Computed values

Formula	Symmetry	System	Functional	Result
YScH6O6	P-6	-	DFT (PBE)	directionally averaged hole effective mass (harmonic mean) 1.073 m_e
NiO	R-3m	+1% biaxial strain in the (11-20) plane	DFT (PBEsol)	strain component in the direction normal to (11-20) -1.068 %